formula & case & functional & remark & result \\
\hline
P-3m1 Pt2Al3(01-12) with one adsorbed F atom per cell & 151 Å² surface cell & PBEsol + Boltzmann transport & the same calculation in r2SCAN missed its lab check on pure metals & diffuseness 1 - p of electron scattering (share of drift momentum lost, 0 if specular) 0.536; added resistivity times thickness per surface of a thick film (averaged over current directions) 15.33 μΩ cm nm; added resistivity times thickness per surface of a thick film (current along [2-1-10]) 4.30 μΩ cm nm; added resistivity times thickness per surface of a thick film (current along [01-1-1]) 26.69 μΩ cm nm; diffuse-scattering cross-section per defect 3.1 Å²; rise in resistivity times thickness over the clean surface's, scaled to one defect per nm² 0.90 μΩ cm nm \\
I4/mmm Pt2Si(112) with a flat, clean surface & primitive in-plane cell & r²SCAN + Boltzmann transport & this method missed its lab check on pure metals & diffuseness 1 - p of electron scattering (share of drift momentum lost, 0 if specular) 0.762; added resistivity times thickness per surface of a thick film (averaged over current directions) 22.87 μΩ cm nm; added resistivity times thickness per surface of a thick film (current along [11-1]) 19.78 μΩ cm nm; added resistivity times thickness per surface of a thick film (current along [1-10]) 25.94 μΩ cm nm; diffuseness 1 - p of electron scattering (share of drift momentum lost, 0 if specular) (before relaxation) 0.780; added resistivity times thickness per surface of a thick film (if it were fully diffuse) 29.99 μΩ cm nm \\